DFT results

RPBE//r2SCAN+rVV10 gives the reaction MoH(C5H5)2* + H2 → MoH2(C5H5)* + CpH on TiN(111), with a full layer of O in the places of the next N, and H on one O in three, carrying the product of O-H* + MoCp2H2 → O-MoH(C5H5)2* + H2 (simulation cell cross-section 0.93 nm²) (remark: not checked against measurements; from a constrained structure, not a true saddle; the precursor's own reaction is doubtful; the reference surface relaxed to a lower form) a ΔE‡ (from the adsorbed state) of 1.13 eV and a ΔETS (vs. separated reactants) of 1.19 eV.

r2SCAN+rVV10 predicts that trichloro(cyclopentadienyl)hafnium adsorbed on a full inhibitor layer of butanethiol (bound by BuSH + OH* → C4H9S* + H2O; 3.3 per nm²) on a-HfO2 slab with 6.7 surface OH per nm² (simulation cell cross-section 1.19 nm²) (remark: one patch of a glass that a learned potential made) has a minimum interatomic distance between Cl of the adsorbed molecule and H of the substrate surface of 2.12 angstrom, a shortest distance from the molecule's Hf to an inhibitor's S of 2.62 angstrom, an elevation of the precursor's Hf above the highest non-hydrogen atom of the undisturbed layer of -2.0 angstrom and a net charge of the adsorbed molecule by Bader charge analysis of -0.12 e.